DFT results

1. LaRhSi2 (Cmcm), (001) surface, ending in LaRhSi2 over LaRhSi2: r2SCAN meta-GGA change in distance of the outermost La atoms from the slab midplane on relaxation -0.04 angstrom, change in distance of the outermost Rh atoms from the slab midplane on relaxation 0.01 angstrom
2. TiCe₃Sb₅ (P6₃/mcm), (10-11) face, top layer TiSb₂, then Ce and, on the other side, top layer Ce, then Sb: r2SCAN+rVV10 γ_avg 1.05 J m-2, mean tensile surface stress averaged over in-plane directions 1.2 N/m
3. VS (Cmcm), (021) face, top layer a half layer of S, then a half layer of V, a half layer of S and V: r2SCAN meta-GGA V magnetic moment (topmost sites, within atomic spheres) 2.16 μB
4. beta-SnCsI₃, (100) face, top layer I, then CsSnI, from the bulk band edges: HSE06 hybrid DFT conduction band minimum below the vacuum level 3.93 eV
5. GaN, C_Ga-F_N associate: r2SCAN meta-GGA (remark: the host may rearrange around C_Ga–F_N(-1); at or just beyond a band edge in HSE06) (-/0) CTL above the VBM 2.69 eV
6. InBi₃O₆ (R-3), Inᵢ: r2SCAN with HSE06 band edges (remark: further charges may be stable) (+/3+) CTL above the VBM 1.98 eV, (+/3+) CTL below the CBM 1.41 eV
7. Al₂GaTe₃ (C2/m): r2SCAN+rVV10 E_exf per unit area 13.8 meV/Å^2, exfoliation energy E_exf 56 meV/atom, ionisation energy I of the free-standing layer 5.19 eV
8. Mg₆Se₅S (C2/m), Mgᵢ: r2SCAN with HSE06 band edges (remark: further charges may be stable) (+/2+) CTL above the VBM 2.61 eV, (+/2+) CTL below the CBM 0.17 eV
9. cubic ZrBaO₃ (Pm-3m), Zr_Ba: DD-RSH-CAM (+/2+) CTL above the VBM 4.58 eV, (+/2+) CTL below the CBM 1.24 eV, (0/+) CTL above the VBM 5.27 eV, (0/+) CTL below the CBM 0.54 eV, (-/0) CTL above the VBM 5.32 eV, (-/0) CTL below the CBM 0.49 eV
10. Al₂TeSe₂ (I4₁md), Teᵢ: HSE06 hybrid DFT (0/2+) CTL above the VBM 0.40 eV, (0/2+) CTL below the CBM 2.88 eV, (-/0) CTL above the VBM 2.52 eV, (-/0) CTL below the CBM 0.77 eV, (2-/-) CTL above the VBM 2.81 eV, (2-/-) CTL below the CBM 0.48 eV
11. NaVSi2O6 (C2/c), (11-1) surface, ending in NaO over Si, from the bulk band edges: r2SCAN+U ionisation energy 5.62 eV
12. zinc-blende GaAs (F-43m), C on As's site next to Zn on Ga's site: r2SCAN meta-GGA binding energy ((C_As-Zn_Ga)²⁻ from C_As⁻ + Zn_Ga⁻, isolated defects minus complex) -0.38 eV
13. zinc-blende ZnS, Na_Zn-Hᵢ associate: HSE06 hybrid DFT total magnetization for charge state q = 0 0 μB, total magnetization for charge state q = -2 0 μB
14. RhSnS (P21/c), Sn vacancy: r2SCAN with HSE06 band edges (-/0) CTL above the VBM 0.23 eV, (-/0) CTL below the CBM 0.32 eV
15. CoFe₇ (P4/mmm), (101) face, top layer a half layer of Fe, then 2 Fe and FeCo: r2SCAN meta-GGA E_vac − EF 3.92 eV
16. ZnCdGe₂P₄ (I-4), V_Cd, growth conditions giving the lowest defect formation energy: r2SCAN with HSE06 band edges defect formation energy at the valence band maximum (q = +1) 2.05 eV, defect formation energy at the valence band maximum (q = -2) 3.44 eV
17. CrMn₃S₆ (R-3), (0001) face, top layer 3 S, then Mn: r2SCAN meta-GGA E_vac − EF 5.85 eV
18. YBS₃O₁₂ (C2/c), N_O, crystallographic site 8f, atomic coordinates (0.03, 0.25, 0.88): r2SCAN with HSE06 band edges unpaired-electron count n_unp at a net charge of +2 1, unpaired-electron count n_unp at a net charge of +1 0.00, unpaired-electron count n_unp at a net charge of 0 1, unpaired-electron count n_unp at a net charge of -1 0.00
19. ZrHfO₄ (Pc), V_Zr-Hᵢ associate, ordered alloy phase: PBE0 (remark: the host may rearrange around v_Zr–H_i(+1); v_Zr(0) can rearrange into a lower defect; the host may rearrange around v_Zr(0); v_Zr can rearrange into a lower defect) binding energy ((V_Zr-Hᵢ)⁺ from V_Zr⁰ + Hᵢ⁺, isolated defects minus complex) 1.32 eV
20. AgSnO(AsO4) (C2/c, monoclinic), silver-site dysprosium: r2SCAN with HSE06 band edges (remark: further charges may be stable; 4f levels left out) (+/2+) CTL above the VBM 2.13 eV, (+/2+) CTL below the CBM 0.17 eV, (0/+) CTL above the VBM 2.25 eV, (0/+) CTL below the CBM 0.04 eV
21. MgCaSrSbAs (Cmc2₁), O_Sb: r2SCAN+rVV10 with HSE06 band edges zero-phonon line for hole capture in charge state 0 1.19 eV, Franck-Condon shift dFC for capture of a hole by a center of charge 0 0.77 eV
22. Ir₃Hf (Pm-3m), (100) face, top layer a half layer of Ir, then HfIr: r2SCAN meta-GGA E_vac − EF 4.55 eV
23. IrNiF₆ (P-31c): r2SCAN meta-GGA ΔE_hull 10 meV/atom, E_coh per atom 4.02 eV/atom, density ρ 6.45 g/cm³, SOC-corrected cohesive energy 3.91 eV/atom
24. SnCdCu₂Se₃S (Cm), Ni_Sn: r2SCAN with HSE06 band edges (-/0) CTL above the VBM 0.36 eV, (-/0) CTL below the CBM 0.37 eV